| formula | space group | system | method | density of states within about 0.4 eV of the Fermi level [states/eV per atom] |
|---|---|---|---|---|
| GaB4P4Sb | No. 44 | neutral B vacancy defect (Vac_B) (site 2 of 4), 50 atoms/cell | r2SCAN meta-GGA | 0.072 |